Calculated properties

adsorbed MoOI on Mo(321) by optB88-vdW//rev-vdW-DF2 (remark: the same calculation in rev-vdW-DF2 missed its lab check on binding energies) -> harmonic ΔG_ads at 200 °C, 10 Pa -5.89 eV, harmonic ΔG_ads at 300 °C, 10 Pa -5.60 eV, harmonic ΔG_ads at 400 °C, 10 Pa -5.30 eV
MoBr3 on the Mo/Si-terminated (110) surface of tetragonal MoSi2 by optB88-vdW//rev-vdW-DF2 (remark: the same calculation in rev-vdW-DF2 missed its lab check on binding energies) -> harmonic ΔG_ads at 200 °C, 10 Pa -3.60 eV, harmonic ΔG_ads at 300 °C, 10 Pa -3.31 eV, harmonic ΔG_ads at 400 °C, 10 Pa -3.02 eV